According to DFT (LDA), Li2FeCoO4 (C2/m) (remark: doubtful: it includes the strain energy of another functional's geometry) has a formation energy of -1.78 eV/atom.